DFT results

r2SCAN+rVV10//rev-vdW-DF2 run on the reaction CH2CH* → CH2* + CH* on Ni/Si-terminated NiSi(111) (remark: the same calculation in rev-vdW-DF2 missed its lab check; the barrier may be too low, as DFT didn't follow the whole path) finished: activation barrier from the adsorbed reactant = 1.98 eV